{"compound": "NbO", "space_group": "R-3m, rhombohedral", "method": "LDA+SOC", "density of states within about 0.2 eV of the Fermi level [states/eV per atom]": 0.445, "mean Fermi velocity [10⁵ m/s]": 7.539}